Within RPBE, the (111) surface of ScNiB2 (space group Pnma) (slab: large) is found to have a DFT (RPBE) adsorption energy for S* of -2.653 eV.
Within RPBE, a (0001) slab of hexagonal Nb2PdBe3 intermetallic (space group P63/mmc, #194) (slab: large) is found to have a DFT (RPBE) adsorption energy for S* of -2.58 eV.
Within RPBE, a (010) slab of orthorhombic hafnium zinc nitride Hf2ZnN (space group Cmcm, #63) (slab: large) is found to have a DFT (RPBE) adsorption energy for S* of -2.48 eV.
A (100) slab of orthorhombic Pd3Bi intermetallic (space group Pmma, #51) was studied in RPBE, where its DFT (RPBE) adsorption energy for S* equals -0.89 eV.